Computed values

Crystal  Space group  System  Method  Remark  Result  expt.
Pb2HfNbO6  P4/mmm  -  DFT-PBEsol  -  volume per atom 13.5 Å³ per atom  -
α-Ti  P63/mmc  -  DFT-PBEsol  -  mean density of states in a window of roughly ±0.2 eV centred on EF 1.132 states/eV per atom; average band velocity magnitude at EF 2.686 10⁵ m/s; modulus of rigidity (Hill average) 45.08 GPa; E_VRH 120.1 GPa; E − E_fcc -56.43 meV atom⁻¹; Poisson's ratio from the Hill-averaged bulk and shear moduli 0.332  shear modulus = 44 GPa (hexagonal), Young's modulus = 117 GPa (hcp), Poisson's ratio = 0.31 (polycrystal, 298 K, typical value, isotropic)
GeBi2Sb2Te7  No. 164  +0.5% biaxial strain in the (0001) plane  HSE06@PBE  doubtful: the step to a band edge, which was taken from another method's bands, may not hold here  calculated direct band gap 0.418 eV  -
Al2PSb  No. 160  -  HSEsol  -  calculated direct band gap 0.966 eV  -